Calculated properties

Sc4As3N [Pm-3m] by PBEsol → Debye temperature Θ_D from the average sound velocity 471.5 K
GaInSSe [Pm] by HSE06+D3 → mean interatomic distance between gallium and its 4 nearest neighbouring atoms 2.438 Å
SiC3O8 [C2] by LDA → enthalpy of formation -1.67 eV atom⁻¹
boron arsenide [P6_3/mmc] by HSE06 (remark: doubtful: it includes the strain energy of another functional's geometry) → enthalpy of formation 1.06 eV atom⁻¹
Mo3Ru2Cu [P4/mmm] by r2SCAN → enthalpy of formation 0.16 eV atom⁻¹
In3Cu6Nb2Ta [Cmmm] by r²SCAN+D3(BJ)+SOC → mean density of states in a window of roughly ±0.4 eV centred on E_F 0.450 states/eV per atom
TiHfGe2O8 [Cm] by SevenNet-0+D3(BJ) (machine-learned potential) (remark: without LO-TO splitting) → ω_max(Γ) 811 cm⁻¹
AlCuW2 [Pmmm] by PBEsol → atomic volume 14.4 Å³/atom